Calculated properties

K2NpSnS4 (P2/m) / r2SCAN+rVV10 / nearest-neighbour bond length d(Np–S): 2.67 Å / nearest-neighbour bond length d(Sn–S): 2.88 Å / nearest-neighbour bond length d(K–S): 3.12 Å
Na2Rh2GeS6 (C2/m) / r2SCAN / nearest-neighbour bond length d(Rh–S): 2.37 Å / nearest-neighbour bond length d(Ge–S): 2.40 Å / nearest-neighbour bond length d(Na–S): 2.85 Å